Calculated properties

When Sc₂O₂S [P3̄m1, #164] is calculated with mBJ (remark: doubtful), the harmonic mean of the directional hole effective masses is 0.917 m₀.
We ran PBEsol on Ba₄SbI₄Cl [Immm, #71] and found that its harmonic mean of the directional hole effective masses is 0.581 m₀, its G_VRH is 9.05 GPa, its Young's modulus E in the Hill approximation is 23.53 GPa, its maximum zone-centre phonon frequency ω_max of the modelled cell is 126.7 cm^-1, its Poisson's ratio (Voigt–Reuss–Hill average) is 0.300 and its polycrystalline P-wave velocity is 2.624 km s⁻¹.
When ordered MgGe₀.₅Si₀.₅N₂ [I4̄, #82] is calculated with LDA (remark: doubtful), the harmonic mean of the directional hole effective masses is 1.498 m₀.
We ran SCAN on Bi2ScAlO6 [R3] (remark: doubtful) and found that its harmonic mean of the directional hole effective masses is 2.368 m₀.
We ran r²SCAN+D3(BJ) on Y2H2SOSe2 [Pm] and found that its harmonic mean of the directional hole effective masses is 0.832 m₀.
We ran PBEsol on SrPbS₂ [P4/mmm, #123] and found that its harmonic mean of the directional hole effective masses is 0.131 m₀, its G_VRH is 31.34 GPa, its Young's modulus E in the Hill approximation is 79.48 GPa, its Poisson's ratio (Voigt–Reuss–Hill average) is 0.268 and its polycrystalline P-wave velocity is 4.158 km s⁻¹.
We ran PBEsol on CsKCdO2 [C2/m] (remark: doubtful) and found that its harmonic mean of the directional hole effective masses is 2.034 m₀.
When Li₂CdSnTe₄ [I4̄2m, #121] is calculated with r2SCAN, the harmonic mean of the directional hole effective masses is 0.368 m₀.
We ran vdW-DF-C09 on Mg5Se2Te3 [I-4m2] (remark: doubtful) and found that its harmonic mean of the directional hole effective masses is 0.521 m₀.
We ran r2SCAN on Cs₂TeICl₅ [I4mm, #107] and found that its harmonic mean of the directional hole effective masses is 1.571 m₀.
We ran vdW-DF on ZrSn₂S₂Se₄ [P3m1, #156] and found that its harmonic mean of the directional hole effective masses is 0.706 m₀.
We ran PBEsol+SOC on FrK2F3 [P-3m1] (remark: doubtful) and found that its harmonic mean of the directional hole effective masses is 4.878 m₀.
When K₃TaSe₃S [Cm, #8] is calculated with rev-vdW-DF2, the harmonic mean of the directional hole effective masses is 1.353 m₀.
When K₅H₄F [Immm, #71] is calculated with HLE17, the harmonic mean of the directional hole effective masses is 2.749 m₀.
We ran HSE06 on Li₃TaSSe₃ [R3m, #160] (remark: doubtful) and found that its harmonic mean of the directional hole effective masses is 1.583 m₀.
We ran AK13 on Ba₂AgSb [R3m, #160] (remark: doubtful) and found that its harmonic mean of the directional hole effective masses is 1.385 m₀.